formula & symmetry & case & theory & remark & result \\
\hline
GaIrCaBa & R3m, no. 160 & - & HSE12s & - & near-Fermi-level density of states (DOS, window half-width ≈ 0.4 eV) 0.706 states/eV per atom \\
MnCo3Al4 & P4/mmm & neutral Al vacancy (14-fold site), 32-atom cell, from the pure elements & r2SCAN & doubtful: the cells may be in different spin or electronic states, so their differences needn't come from the stated change & formation energy E$_{f}$ 3.45 eV \\
CdAt$_{2}$ & R$\bar{3}$m, no. 166 & isolated sheet, 4-layer-thick film & TASK & - & calculated lowest direct bandgap 2.981 eV \\
TaCoNiAl & F-43m & Nb substituting for Ta, 1 in 8 & LDA & - & near-Fermi-level density of states (DOS, window half-width ≈ 0.4 eV) 0.892 states/eV per atom; net magnetic moment of the simulation cell (spin only) 0.003 μB; maximum site-projected spin moment 0.001 μB \\
Tl$_{2}$ScSbTe$_{4}$ & P2/m, no. 10 & substitutional Pb impurity at the Sb site (Pb$_{Sb}$), 1 out of 4 & HSE06 & - & calculated widest band gap in the vicinity of the Fermi level 0.620 eV; calculated ε(lowest unoccupied) − ε(highest occupied) 0.000 eV \\
LaYSbBi & R3m, no. 160 & - & N12 & - & near-Fermi-level density of states (DOS, window half-width ≈ 0.4 eV) 0.250 states/eV per atom \\
ScCoSn4 & Fmmm & Fe substituting for Co, 1 in 4 & optB88-vdW & doubtful: it includes the strain energy of another functional's geometry & energy of substitution 0.22 eV \\
MgGa & P-1 & - & HSE03 & - & near-Fermi-level density of states (DOS, window half-width ≈ 0.4 eV) 0.281 states/eV per atom \\
MoWTa$_{3}$ & C2/m, no. 12 & - & BEEF-vdW & - & near-Fermi-level density of states (DOS, window half-width ≈ 0.2 eV) 0.779 states/eV per atom \\
CoZrMg & Cmcm, no. 63 & - & MACE-MPA-0 (machine-learned potential) & doubtful: it relaxed to a cell whose proportions differ from the given one's by over 8% & E$_{f}$ -0.20 eV/atom \\
Cd$_{2}$Mg$_{2}$KAs$_{3}$ & R$\bar{3}$m, no. 166 & - & PBEsol & - & compression modulus 38 GPa \\
Mo$_{2}$Ti$_{2}$CN (010) surface & Imm2, no. 44 & film 6.3 angstroms in thickness & r2SCAN & - & E$_{vac}$ − E$_{F}$ 3.91 eV \\
VWZr$_{2}$C$_{4}$ (11$\bar{2}$0) surface & R3m, no. 160 & film 4.7 angstroms in thickness & N12 & doubtful: it includes the strain energy of another functional's geometry & surface energy γ 3.12 J/m^2 \\
AlInS$_{3}$ & C2/m, no. 12 & isolated sheet, 2-layer-thick film & LDA & - & cleavage energy 0.20 J/m^2 \\
NbLiO$_{2}$ & R3m, no. 160 & substitutional Ta impurity at the Nb site (Ta$_{Nb}$), 1 out of 13 & AM05 & doubtful: it includes the strain energy of another functional's geometry & energy of substitution 0.05 eV \\
Al$_{3}$CuPt$_{4}$Sr$_{2}$ & P$\bar{4}$m2, no. 115 & substitutional Zn impurity at the Al site (Zn$_{Al}$) (4-fold site), 1 out of 12 & r²SCAN+rVV10+SOC & doubtful: it includes the strain energy of another functional's geometry & energy of substitution 0.62 eV \\
Sc2Ni2Si & C2/c & (010) surface, 10.0 Å film & AM05 & doubtful: it includes the strain energy of another functional's geometry & surface energy γ 2.01 J/m^2 \\
PdSeS & P3m1, no. 156 & substitutional Cl impurity at the S site (Cl$_{S}$), 1 out of 9 & TASK & - & near-Fermi-level density of states (DOS, window half-width ≈ 0.4 eV) 0.355 states/eV per atom \\
WMoS3Se & P2/m & sheet, 2 layers & HSE06+D3 & - & calculated lowest direct bandgap 2.072 eV; reciprocal of the direction-averaged inverse hole effective mass 1.380 m0 \\
Ir2CuAl4 & R-3m & - & HSE06 & - & near-Fermi-level density of states (DOS, window half-width ≈ 0.2 eV) 0.197 states/eV per atom \\
FrNa2P & Pmmn & - & PBEsol & - & lattice parameter along the a axis 4.957 Å; lattice parameter b 6.878 Å; cell parameter along the c axis 7.438 Å; mass per unit volume 3.928 g cm⁻³; average nearest-neighbor distance 3.131 Å; average distance between Na and its 6 nearest neighbours 2.957 Å \\
RhCa$_{3}$Sr & R$\bar{3}$m, no. 166 & substitutional Zr impurity at the Ca site (Zr$_{Ca}$), 1 out of 21 & HISS & - & near-Fermi-level density of states (DOS, window half-width ≈ 0.4 eV) 0.609 states/eV per atom \\
Li2FeBr4 & Cmmm & In substituting for Fe, 1 in 4 & HSE06 & - & calculated ε(lowest unoccupied) − ε(highest occupied) 0.754 eV; net magnetic moment of the simulation cell (spin only) 11 μB; maximum site-projected spin moment 3.643 μB \\
CdCu$_{2}$SiS$_{3}$Se & Cm, no. 8 & substitutional Te impurity at the S site (Te$_{S}$) (site 1 of 2), 1 out of 12 & PBEsol & - & energy of substitution 1.20 eV \\